First-principles data

Q: What does GFN1-xTB (tight binding) give for HfTi6N7 (I4/mmm) (-1% biaxial strain in the (001) plane)?
A: The average volume per atom is 9.2 A^3/atom.

Task: estimate the DFT-PBEsol result for WSnS2Te2 (Imm2).
Answer: distance from tin to the furthest atom in its first coordination sphere 3.088 Å

Q: What does DFT-PBE give for an ultrathin sheet of molybdenum sulfide MoS₂ (εxx = +2%, other strain components zero, x ∥ shortest lattice vector) (remark: without LO-TO splitting)?
A: The highest-frequency Γ mode without LO–TO splitting is 454 cm-1.

Q: What does PW91 give for the magnesium nickel oxide MgNiO₂ (R3̄m) (-2.4% biaxial strain parallel to (0001)) (remark: doubtful)?
A: The hole effective mass (harmonic mean over directions) is 5.643 mₑ.

Task: estimate the HSE06@PBE result for wurtzite AlN.
Answer: calculated VBM–CBM gap 5.53 eV
Experimentally, it has a band gap of 6.3 eV (hexagonal).

Q: What does GFN1-xTB (tight binding) give for SnSi₅Ge₆ (C2)?
A: The lowest ω_opt(Γ) (< 0 if imaginary) is 56.35 cm-1.

Q: What does DFT-PBEsol give for Cd3SeTe2 (P3m1) (P3m1 order with 33% unlike pairs)?
A: The ΔHf is -0.42 eV/atom.

Q: What does DFT-PBE give for Al6PAs3Sb2 (Cm) (at 8 GPa)?
A: The me* is 0.33 mₑ.

Task: estimate the HSE06+D3(BJ) result for the indium sulfide InS (P6₃mc).
Answer: calculated VBM–CBM gap 0.00 eV
Experiment gives InS (orthorhombic, Pnnm) a band gap of 1.9 eV.

Task: estimate the PET-MAD-S 1.6 (machine-learned potential) result for pyrochlore Y2Ge2O7 (Fd-3m) (+2.4% uniaxial strain along [111]).
Answer: total energy per atom referenced to zero strain 5.777 meV/atom and uniaxial tensile stress (negative in compression) 6.831 GPa

Task: estimate the SevenNet-l3i5 (machine-learned potential) result for Sc₂GeSiO₇ (Cm).
Answer: Voigt–Reuss–Hill shear modulus 59.58 GPa, VRH-averaged elastic modulus E 157.5 GPa, ν_VRH 0.322, polycrystalline longitudinal sound velocity 7.818 km s⁻¹, polycrystalline shear wave velocity 4.009 km s⁻¹ and elastic Debye temperature θD 578.8 K

Q: What does LAK give for Si₂GeSn (P4̄m2)?
A: The lowest ω_opt(Γ) (< 0 if imaginary) is 99.37 cm-1.